Calculated properties

According to DFT (r2SCAN), an O atom (bonded to 3 Ga at 1.83 to 1.95 Å) (the higher in coupling of 2 such) in amorphous Ga2O3 (defect-free, quenched sample 1) (remark: such values missed their lab check; a learned potential made the glass) has a C_Q(¹⁷O) of 4.41 MHz and an electric-field-gradient (EFG) asymmetry η of 0.70. At the HSE06 on r2SCAN geometries level, an O atom (bonded to 2 In and 1 Ga; 3.96 Å from the defect) at interstitial H (charge -1; as a hydroxyl; nearest metals Ga at 2.5 Å, Ga at 2.5 Å, In at 2.5 Å, In at 2.6 Å and In at 2.7 Å) in amorphous In-Ga oxide (In:Ga = 3:1) (remark: such values missed their lab check; a learned potential made the glass; metals trap two of the electrons, and in HSE06 such forms are almost never as stable as charge +1) shows a C_Q(¹⁷O) of 6.35 MHz. According to HSE06 on r2SCAN geometries, an O atom (bonded to 2 In and 2 Zn at 2.01 to 2.18 Å) in amorphous indium zinc oxide with an atomic In:Zn ratio of 1:1 (undefected host, quenched structure no. 3) (remark: such values missed their lab check; a learned potential made the glass) has a C_Q(¹⁷O) of 2.70 MHz. At the LAK on r2SCAN geometries level, an O atom (bonded to 4 In; 3.51 Å from the defect) at interstitial H (charge -1; as a hydroxyl; nearest metals Ga at 2.4 Å, In at 2.4 Å, In at 2.7 Å, Ga at 2.9 Å and In at 2.9 Å) in amorphous In-Ga-Zn oxide (In:Ga:Zn = 5:1:3) (remark: such values missed their lab check; a learned potential made the glass; the structure isn't a minimum in HSE06; metals trap two of the electrons, and in HSE06 such forms are almost never as stable as charge +1; includes a lasting rearrangement of the glass) shows a C_Q(¹⁷O) of 2.48 MHz. According to HSE06 on r2SCAN geometries, an O atom (bonded to 1 In and 2 Ga at 1.87 to 2.14 Å) in amorphous indium gallium oxide with an atomic In:Ga ratio of 1:2 (undefected host, quenched structure no. 2) (remark: such values missed their lab check; a learned potential made the glass) has a C_Q(¹⁷O) of 5.58 MHz. According to DFT (r2SCAN), an O atom (bonded to 4 In; 2.36 Å from the defect) at an O vacancy (charge +2; the missing O was bonded to 4 In; nearest metals In at 2.4 Å, Ga at 2.4 Å, In at 2.6 Å, In at 2.7 Å and In at 2.7 Å) in amorphous In-Ga-Zn-O (In:Ga:Zn = 3:1:1) (remark: such values missed their lab check; a learned potential made the glass; the structure isn't a minimum in HSE06) has a C_Q(¹⁷O) of -3.46 MHz and an electric-field-gradient (EFG) asymmetry η of 0.53. According to DFT (r2SCAN), an O atom (neighbours Ga at 1.90 Å (which has 5 O), Zn at 2.03 Å (5 O), In at 2.08 Å (4 O); 2.6 Å from the defect) at an O vacancy holding one H (charge +1; as H on metal; the missing O was bonded to 2 In, 1 Ga and 1 Zn; nearest metals In at 2.0 Å, Zn at 2.1 Å, Ga at 2.2 Å, In at 2.8 Å and Zn at 3.2 Å) in a-InGaZnO₄ (remark: such values missed their lab check; a learned potential made the glass) has a C_Q(¹⁷O) of 4.61 MHz and an electric-field-gradient (EFG) asymmetry η of 0.61. At the LAK on r2SCAN geometries level, an O atom (bonded to 2 Ga and 1 Zn at 1.80 to 2.10 Å) in amorphous In-Ga-Zn-O (In:Ga:Zn = 1:3:2) (undefected host, quenched structure no. 4) (remark: such values missed their lab check; a learned potential made the glass) shows a C_Q(¹⁷O) of 5.07 MHz.